DFT results

TaWRu2 (No. 47), P = 5 GPa by LDA → DOS near EF (about ±0.2 eV) 0.997 states/eV per atom, average vF 4.496 10⁵ m/s
InGa2PBi2 (No. 119), biaxial ε∥ = +1.5%, (001) plane by r2SCAN+rVV10 → DOS near EF (about ±0.2 eV) 0.085 states/eV per atom
Pd2AuIn (No. 225), P = 2.5 GPa by PBE → DOS near EF (about ±0.2 eV) 0.362 states/eV per atom, average vF 9.364 10⁵ m/s
CaF2-type NiSi2, P = 8 GPa by PBE → DOS near EF (about ±0.2 eV) 0.291 states/eV per atom, average vF 6.511 10⁵ m/s
Si (No. 221), +2% biaxial strain parallel to (111), zero out-of-plane strain by r2SCAN+D3(BJ) → DOS near EF (about ±0.2 eV) 0.415 states/eV per atom, average vF 13.35 10⁵ m/s, energy relative to the unstrained structure 9.321 meV per atom, average in-plane stress (tensile positive) 4.571 GPa
MoPt2-type VPt2 by PBE → DOS near EF (about ±0.2 eV) 0.720 states/eV per atom, average vF 4.451 10⁵ m/s
SrZn2Sb2 (No. 115) by PBE (remark: doubtful) → DOS near EF (about ±0.2 eV) 0.374 states/eV per atom
Ce2SbO2 (No. 139), cell parameters taken from Ce2BiO2 by revPBE → DOS near EF (about ±0.2 eV) 1.839 states/eV per atom, near-EF spin polarization 92.59 %, maximum site-projected spin moment 0.541 μB